Computed values

| Compound | Case | Theory | Remark | Passivation reaction energy (negative if exothermic) exchanging atoms with Cl2 molecules (Fermi level at mid-gap of amorphous InGaZnO4) [eV] | Passivation reaction energy (negative if exothermic) from HCl, releasing 1/2 H2 (Fermi level at mid-gap of amorphous InGaZnO4) [eV] |
|---|---|---|---|---|---|
| an O vacancy with added Cl near the interface of amorphous SiO2 on amorphous InGaZnO4 (model 2) | 0.5 Å into the amorphous InGaZnO4 from interface 1 | HSE06 hybrid DFT | one site in one model; includes a wider rearrangement of the stack; a lower structure may be missing; not checked against measurements | -1.20 | -0.22 |